Task: estimate the HSE12 result for the (11-20) facet of trigonal FeCo$_{4}$Ni intermetallic [P3m1] (6.1 Å film) (remark: doubtful: it includes the strain energy of another functional's geometry).
Answer: specific surface energy 0.84 J/m2

Task: estimate the DFT (PBEsol) result for the (100) facet of tetragonal ordered Rb$_{0.5}$Li$_{0.5}$Br [P4/nmm] (10.0 Å film).
Answer: IP 6.28 eV

Q: What does r2SCAN+D3(BJ) give for the Cl$_{\mathrm{Se}}$ defect in triclinic SnHfS$_{3}$Se [P-1] (1 in 4)?
A: The a-axis length is 3.654 Å, the unit-cell edge length b is 6.337 Å, the length of lattice vector c is 12.53 Å, the ⟨d$_{NN}$⟩ (dopant site, 3-fold coordination) is 2.657 Å and the relative change in volume per atom is -1.224 %.

Task: estimate the hybrid DFT (HSE06) result for a (110) film of LaSc2Al3 (about 12 Å thick (on the ordered crystal's own axes), with Zn for the outermost Al).
Answer: E$_{vac}$ − E$_{F}$ 3.41 eV